LaY2Bi2 in P4/mbm, #127 was studied in r2SCAN+rVV10, where its V/N equals 31 Å³/atom.
La2MoO4(SeO3)2 in P-1, #2 was studied in DFT-r2SCAN, where its Pugh's ratio B/G equals 1.97, its longitudinal sound velocity equals 4.62 km s⁻¹, its shear-wave speed c_s equals 2.54 km s⁻¹, its average elastic wave velocity v_m equals 2.83 km s⁻¹, its T_D equals 340 K and its minimal lattice thermal conductivity (k_min) equals 0.88 W/(m K).
La2Pd5Sb3 in Cmc21, #36 was studied in DFT-r2SCAN, where its enthalpy of formation equals -0.9 eV/atom.
orthorhombic LaTiO3 was studied in r2SCAN+U, where its elastic stiffness C11 equals 191 GPa, its elastic stiffness C12 equals 134 GPa, its elastic stiffness C13 equals 140 GPa, its elastic stiffness C22 equals 240 GPa, its elastic stiffness C23 equals 136 GPa and its elastic stiffness C33 equals 285 GPa.